compound  case  functional  remark  surface energy per unit area (mean of both faces, relative to the crystal and free H2O at 0 K) [J m⁻²]  ΔE vs. bulk m-phase (P21/c) and free H₂O at 0 K [meV per cation]  energy of the parent bulk crystal relative to the bulk monoclinic (P21/c) phase [meV per cation]
a free-standing (001) film of 2 cation layers cut from polar orthorhombic (Pca21) Hf0.5Zr0.5O2  polar axis c, Hf and Zr in alternate planes, with 2 H2O taken up on each face and 1 × (H⁺ taken off on the positive face and H⁺ added on the negative face) per 26 Å² cell  PBEsol on r2SCAN+rVV10 geometries  not checked against measurements  -0.26  -160.4  55.8